First-principles data

tetragonal SnHfO₄ [I4₁/a] | HSE06@PBE | calculated band gap 4.85 eV
trigonal copper indium phosphorus selenide [P3̄1c], +1.5% biaxial strain in the (0001) plane | optB88-vdW (remark: doubtful: the gap is so narrow that the bands may be crossed or inverted) | calculated band gap 0.02 eV